{"compound": "cubic MgSiF6", "space_group": "Fm-3m", "method": "hybrid DFT (HSE06)", "calculated smallest direct gap [eV]": 9.997}
{"compound": "Rb2SiF2Cl4", "space_group": "C2/m", "method": "r2SCAN+D3(BJ)", "calculated band gap [eV]": 5.10}
{"compound": "rhombohedral SrCoF6", "space_group": "R-3m", "system": "+0.75% uniaxial strain along [1-100]", "method": "DFT (r2SCAN)", "remark": "without LO-TO splitting", "highest zone-center phonon [cm⁻¹]": 584}
{"compound": "YScAl2N4", "space_group": "C2/m", "method": "RPA@r2SCAN", "formation energy [eV per atom]": -1.55}